Simulation summary

CrHfSb2 (space group P-3m1) (-1% isotropic strain within the (0001) plane) was studied in PET-OMat-S (machine-learned potential), where its elastic strain energy equals 1.050 meV/atom and its ⟨σ_∥⟩ (tension positive) equals -0.722 GPa.

Within DFT (r2SCAN), Cu4In3AlO8 (space group P2/m) (-1% uniaxial strain along [001]) is found to have an elastic strain energy of 1.015 meV/atom and a uniaxial stress (tension positive) of -2.387 GPa.

Within DFT (PBEsol), Bi4P2Te5Se (space group P3m1) (+2% biaxial strain in (10-10), no Poisson relaxation) is found to have an elastic strain energy of 7.169 meV/atom and a ⟨σ_∥⟩ (tension positive) of 1.839 GPa.

murdochite-type MnNi6O8 (under uniaxial strain of -1.5% in the [110] direction) was studied in MACE-MPA-0 (machine-learned potential) (remark: not the ground state), where its elastic strain energy equals 1.725 meV/atom and its uniaxial stress (tension positive) equals -3.594 GPa.

Within DFT-LDA, MgSnGe2Sb4 (space group Cm) (-3% uniaxial strain along [010]) (remark: doubtful) is found to have an elastic strain energy of 8.947 meV/atom.

Within SevenNet-0 (machine-learned potential), AlCuNiRu (space group P4mm) (under uniaxial strain of +1% in the [001] direction) (remark: doubtful: it relaxed to a cell whose proportions differ from the given one's by over 8%) is found to have an elastic strain energy of 0.214 meV/atom and a uniaxial stress (tension positive) of 0.554 GPa.

ZrSi2O6 (space group C222) (under uniaxial strain of +1% in the [100] direction) was studied in PET-OMAD-S (machine-learned potential), where its elastic strain energy equals 0.503 meV/atom and its uniaxial stress (tension positive) equals 0.768 GPa.

Within rev-vdW-DF2, a sheet of MoWS2Te2 (strained +1.2% along both in-plane axes) is found to have an elastic strain energy of 3.713 meV/atom and a mean in-plane 2D stress (positive = tensile) of 1.479 N/m.

Within MACE-MPA-0 (machine-learned potential), ZnMn2CdSe4 (space group Pm) (+1.5% isotropic strain within the (100) plane) is found to have an elastic strain energy of 2.824 meV/atom and a ⟨σ_∥⟩ (tension positive) of 1.136 GPa.

klockmannite copper monoselenide (space group P63/mmc) (under uniaxial strain of +2.4% in the [0001] direction) was studied in PET-OMat-S (machine-learned potential), where its elastic strain energy equals 3.906 meV/atom and its uniaxial stress (tension positive) equals 2.525 GPa.

Within MEAM (force field), NiCo3Fe4 (space group Im-3m) (under uniaxial strain of +2% in the [111] direction) is found to have an elastic strain energy of 4.890 meV/atom and a uniaxial stress (tension positive) of 6.567 GPa.

NiPtSi2 (space group Pmn21) (-0.8% isotropic strain within the (100) plane) was studied in SevenNet-l3i5 (machine-learned potential), where its elastic strain energy equals 0.750 meV/atom and its ⟨σ_∥⟩ (tension positive) equals -1.082 GPa.

β-silver tetraiodomercurate(II) (+1.2% isotropic strain within the (001) plane) was studied in GFN1-xTB (tight binding), where its elastic strain energy equals 0.757 meV/atom and its ⟨σ_∥⟩ (tension positive) equals 0.263 GPa.

Within DFT (PBE), indium(III) phosphide (-1% isotropic strain within the (001) plane) is found to have an elastic strain energy of 1.443 meV/atom and a ⟨σ_∥⟩ (tension positive) of -0.874 GPa.

Ti3HfN4 (space group C2/m) (+3% isotropic strain within the (001) plane) was studied in GFN1-xTB (tight binding), where its elastic strain energy equals 20.23 meV/atom and its ⟨σ_∥⟩ (tension positive) equals 10.40 GPa.

Within Tersoff (force field), 24R-silicon carbide (+1.5% biaxial strain in (0001), no Poisson relaxation) is found to have an elastic strain energy of 8.469 meV/atom and a ⟨σ_∥⟩ (tension positive) of 8.680 GPa.

Ge3Si (space group P3m1) (applied [1-100]–[0001] shear of +3.6%) was studied in Tersoff (force field), where its elastic strain energy equals 4.622 meV/atom and its shear stress equals 1.863 GPa.

Within rev-vdW-DF2, MoWSe3Te (space group P3m1) (-0.8% isotropic strain within the (0001) plane) is found to have an elastic strain energy of 1.822 meV/atom and a ⟨σ_∥⟩ (tension positive) of -1.631 GPa.

SnCl4 (space group P2/c) (+2.4% biaxial strain in the (001) plane, other dimensions held) was studied in SevenNet-l3i5+D3(BJ) (machine-learned potential), where its elastic strain energy equals 2.299 meV/atom and its ⟨σ_∥⟩ (tension positive) equals 0.506 GPa.

In3Ru (space group P42/mnm) (uniaxial strain ∥ [110]: +3%, transverse dimensions constant) was studied in SevenNet-l3i5 (machine-learned potential), where its elastic strain energy equals 8.676 meV/atom and its uniaxial stress (tension positive) equals 3.845 GPa.

Within PET-OMat-S (machine-learned potential), CoRu (space group P3m1) (-1% isotropic strain within the (0001) plane) is found to have an elastic strain energy of 3.635 meV/atom and a ⟨σ_∥⟩ (tension positive) of -4.783 GPa.

Within DFT (PBE), Ga3InB4O12 (space group R32) (-0.8% isotropic strain within the (0001) plane) is found to have an elastic strain energy of 1.934 meV/atom and a ⟨σ_∥⟩ (tension positive) of -3.645 GPa.

Within DFT-LDA, a sheet of GeBi2Te4 (strained +1.6% along both in-plane axes) is found to have an elastic strain energy of 4.042 meV/atom and a mean in-plane 2D stress (positive = tensile) of 1.750 N/m.

Within rVV10, carbon (space group R-3m) (under uniaxial strain of +0.5% in the [11-20] direction) is found to have an elastic strain energy of 0.695 meV/atom and a uniaxial stress (tension positive) of 4.909 GPa.

Within PET-OMAD-S (machine-learned potential), In2CdMg2SiO8 (space group Cm) (+1.6% biaxial strain in (001), no Poisson relaxation) is found to have an elastic strain energy of 6.157 meV/atom and a ⟨σ_∥⟩ (tension positive) of 4.995 GPa.

anatase titania (space group I41/amd) (under uniaxial strain of +2% in the [110] direction) was studied in PET-OMat-S+D3(BJ) (machine-learned potential), where its elastic strain energy equals 2.377 meV/atom and its uniaxial stress (tension positive) equals 3.390 GPa.

Within DFT (PBE), SnRb4O4 (space group P-1) (under uniaxial strain of +1% in the [100] direction) is found to have an elastic strain energy of 0.132 meV/atom and a uniaxial stress (tension positive) of 0.218 GPa.

Cu2ZnGeTe4 (space group I-42m) (+2% biaxial strain in the (100) plane, other dimensions held) was studied in PBE+D3(BJ), where its elastic strain energy equals 7.527 meV/atom and its ⟨σ_∥⟩ (tension positive) equals 2.108 GPa.

Within PBE+D3(BJ), In4TeSe2S (space group P3m1) (under uniaxial strain of -3.6% in the [1-100] direction) is found to have an elastic strain energy of 6.499 meV/atom and a uniaxial stress (tension positive) of -1.912 GPa.

Within PET-OMat-S (machine-learned potential), TaHfVC3 (space group P-3m1) (under uniaxial strain of +1.6% in the [0001] direction) is found to have an elastic strain energy of 3.358 meV/atom and a uniaxial stress (tension positive) of 6.276 GPa.

Within SevenNet-0 (machine-learned potential), cubic K2SnBr6 (space group Fm-3m) (+1.6% biaxial strain in the (001) plane) is found to have an elastic strain energy of 0.623 meV/atom and a ⟨σ_∥⟩ (tension positive) of 0.168 GPa.

tantalum(V) oxide (space group Pmmn) (-1.5% isotropic strain within the (001) plane) was studied in CHGNet 0.3.0 (machine-learned potential), where its elastic strain energy equals 8.779 meV/atom and its ⟨σ_∥⟩ (tension positive) equals -6.371 GPa.